Simulation summary

## Eu4CaN3 (R-3m)
r2SCAN results
mass density: 6.49 g/cm^3
energy above the lowest-energy combination of other phases: 8 meV atom⁻¹
atomisation energy per atom: 4.13 eV atom⁻¹
D(E_F): 1.37 per eV per atom

## Ca(BH4)2 (Cm)
r2SCAN results
mass density: 1.06 g/cm^3
energy above the lowest-energy combination of other phases: 25 meV atom⁻¹
atomisation energy per atom: 3.39 eV atom⁻¹
lab value: Ca(BH4)2 (phase not stated): density = 1.069 g/cm³

## magnesium nitride chloride (Mg2NCl) (P4/nmm)
r2SCAN results
mass density: 2.49 g/cm^3
energy above the lowest-energy combination of other phases: 154 meV atom⁻¹
atomisation energy per atom: 3.61 eV atom⁻¹

## LiMn3O4 (I-42m)
r2SCAN+U results
mass density: 4.29 g/cm^3
energy above the lowest-energy combination of other phases: 123 meV atom⁻¹

## KCd4P3 (R-3m)
r2SCAN+rVV10 results
mass density: 5.02 g/cm^3
energy above the lowest-energy combination of other phases: -32 meV atom⁻¹
atomisation energy per atom: 2.40 eV atom⁻¹

## MoCrBa2O6 (Fm-3m)
r2SCAN results
mass density: 6.75 g/cm^3
energy above the lowest-energy combination of other phases: 12 meV atom⁻¹
atomisation energy per atom: 5.76 eV atom⁻¹
D(E_F): 0.23 per eV per atom

## LaReC2 (Cmcm)
r2SCAN results
mass density: 9.18 g/cm^3
atomisation energy per atom: 6.91 eV atom⁻¹
D(E_F): 0.54 per eV per atom

## NbCsN2 (Fd-3m)
r2SCAN results
mass density: 4.79 g/cm^3
energy above the lowest-energy combination of other phases: 9 meV atom⁻¹
atomisation energy per atom: 5.17 eV atom⁻¹

## OsIrLi4O7 (P1)
r2SCAN results
mass density: 6.71 g/cm^3
atomisation energy per atom: 4.75 eV atom⁻¹

## monoclinic gadolinium tungstate
r2SCAN+U results
mass density: 7.44 g/cm^3
energy above the lowest-energy combination of other phases: -9 meV atom⁻¹
lab value: density = 7470 kg/m³

## AlHf3N (Cmcm)
r2SCAN results
mass density: 11.55 g/cm^3
energy above the lowest-energy combination of other phases: -35 meV atom⁻¹
D(E_F): 0.46 per eV per atom
lab value: AlHf3N (phase not stated): density = 11.2 g/cm³ (ceramic)

## SrZnSb2 (Pnma)
r2SCAN+rVV10 results
mass density: 5.97 g/cm^3
energy above the lowest-energy combination of other phases: -13 meV atom⁻¹
atomisation energy per atom: 3.00 eV atom⁻¹
D(E_F): 0.05 per eV per atom

## Fe3LaSr2O9 (P-3m1)
r2SCAN+U results
mass density: 5.96 g/cm^3
energy above the lowest-energy combination of other phases: 2 meV atom⁻¹

## Ta2MgS6 (C2/m)
r2SCAN results
mass density: 5.85 g/cm^3
atomisation energy per atom: 5.06 eV atom⁻¹

## Na6Mn2Cl11 (P-1)
r2SCAN+U results
mass density: 2.33 g/cm^3
energy above the lowest-energy combination of other phases: 34 meV atom⁻¹
D(E_F): 0.51 per eV per atom

## copper silver selenide (AgCuSe) (P2_12_12_1)
r2SCAN results
mass density: 7.78 g/cm^3
energy above the lowest-energy combination of other phases: 50 meV atom⁻¹
atomisation energy per atom: 3.20 eV atom⁻¹
lab value: AgCuSe (eucairite): density = 7.91 g/cm³ (X-ray density from cell)

## Na2Al2O(BO3)2 (P-31c)
r2SCAN results
mass density: 2.53 g/cm^3
energy above the lowest-energy combination of other phases: 11 meV atom⁻¹
atomisation energy per atom: 5.97 eV atom⁻¹
lab value: density = 2.532 g/cm³ (trigonal, powder, calculated from X-ray cell, X-ray Rietveld refinement)

## Ni4LuB (P6/mmm)
PBE results
mass density: 9.54 g/cm^3
energy above the lowest-energy combination of other phases: -24 meV atom⁻¹
atomisation energy per atom: 5.40 eV atom⁻¹
D(E_F): 0.41 per eV per atom

## Ta3LaSr2O11 (Immm)
r2SCAN results
mass density: 7.04 g/cm^3
energy above the lowest-energy combination of other phases: 24 meV atom⁻¹
atomisation energy per atom: 7.06 eV atom⁻¹

## Ni3Ba2 (P-3m1)
PBE results
mass density: 5.29 g/cm^3
energy above the lowest-energy combination of other phases: -73 meV atom⁻¹
atomisation energy per atom: 3.68 eV atom⁻¹
D(E_F): 0.92 per eV per atom

## MgPbGe2O6 (P-3)
r2SCAN+rVV10 results
mass density: 6.35 g/cm^3
atomisation energy per atom: 5.05 eV atom⁻¹

## Ga2Co3Fe12Th2 (R-3m)
r2SCAN results
mass density: 8.94 g/cm^3
energy above the lowest-energy combination of other phases: 138 meV atom⁻¹
atomisation energy per atom: 4.69 eV atom⁻¹
D(E_F): 0.59 per eV per atom

## Ca2Ni3Ru3B4 (Imm2)
r2SCAN results
mass density: 6.90 g/cm^3
atomisation energy per atom: 5.49 eV atom⁻¹
D(E_F): 0.23 per eV per atom

## SnIrPa (F-43m)
r2SCAN results
mass density: 12.55 g/cm^3
atomisation energy per atom: 6.35 eV atom⁻¹